{"compound": "Zr₂PdNi₃In₂", "space_group": "P-4m2, #115", "system": "Y atom occupying a Zr lattice site, 1-in-8 replacement", "method": "r2SCAN+rVV10", "ΔE_sub [eV]": -0.01}
{"compound": "AgGa₂AsSe₂", "space_group": "I-4m2, #119", "system": "Ge atom occupying a Ga lattice site, 1-in-10 replacement", "method": "MACE-MPA-0 (machine-learned potential)", "ΔE_sub [eV]": 0.97}
{"compound": "ordered CdS₀.₆Se₀.₄", "space_group": "C2, #5", "system": "In atom occupying a Cd lattice site (site 1 of 3), 1-in-15 replacement", "method": "HSE", "remark": "doubtful: it includes the strain energy of another functional's geometry", "ΔE_sub [eV]": 1.07}
{"compound": "RbCdCO₃F", "space_group": "P-6c2, #188", "system": "K atom occupying a Rb lattice site, 1-in-6 replacement", "method": "GGA-PBEsol", "ΔE_sub [eV]": 0.00}